DFT results

Compound; Symmetry; Method; Result; observed
Na3WO4Br; #186; r2SCAN; "ρ 3.56 g/cm3; cohesive energy per atom 4.84 eV atom⁻¹"; -
UWO6; Amm2; r²SCAN+D4; "ρ 6.66 g/cm3; energy above the lowest-energy combination of other phases 43 meV atom⁻¹"; -
sodium peroxide; #194; r2SCAN; "ρ 2.65 g/cm3; energy above the lowest-energy combination of other phases 15 meV atom⁻¹; cohesive energy per atom 3.14 eV atom⁻¹"; Na2O2 (hexagonal, P-62m): density 2.6 g/cm³
Ni4B3; C2/c; r2SCAN; "ρ 7.60 g/cm3; energy above the lowest-energy combination of other phases -16 meV atom⁻¹; cohesive energy per atom 5.57 eV atom⁻¹; total DOS at the Fermi energy 0.38 per eV per atom"; density 7.43 g/cm³ (monoclinic, theoretical density from lattice)
chalcopyrite CuAlS2; I-42d; r2SCAN; "ρ 3.50 g/cm3; energy above the lowest-energy combination of other phases -62 meV atom⁻¹; cohesive energy per atom 4.32 eV atom⁻¹"; density 3.47 g/cm³ (chalcopyrite)
Li3AgRe4O8F16; P1; r²SCAN+rVV10; "ρ 5.29 g/cm3; energy above the lowest-energy combination of other phases 15 meV atom⁻¹; cohesive energy per atom 4.66 eV atom⁻¹"; -
ThOI2; P63/mmc; r²SCAN+rVV10; "ρ 7.23 g/cm3; energy above the lowest-energy combination of other phases -34 meV atom⁻¹; cohesive energy per atom 5.53 eV atom⁻¹"; -
potassium calcium bismuth oxide KCaBi2O6; #26; PBEsol; "ρ 6.81 g/cm3; total DOS at the Fermi energy 0.14 per eV per atom"; -
intermetallic NaHf4Rh3Au2; #123; r2SCAN; "ρ 12.85 g/cm3; energy above the lowest-energy combination of other phases 81 meV atom⁻¹; cohesive energy per atom 5.65 eV atom⁻¹; total DOS at the Fermi energy 0.64 per eV per atom"; -
ThInPo; #139; PBEsol; "ρ 10.31 g/cm3; total DOS at the Fermi energy 0.60 per eV per atom"; -
hexagonal perovskite barium nickelate; -; r2SCAN; "ρ 6.13 g/cm3; cohesive energy per atom 5.00 eV atom⁻¹"; -
spinel cadmium thioaluminate; -; r2SCAN; "ρ 3.58 g/cm3; energy above the lowest-energy combination of other phases 22 meV atom⁻¹; cohesive energy per atom 4.01 eV atom⁻¹"; density 3.65 g/cm³ (spinel, phase made at high pressure)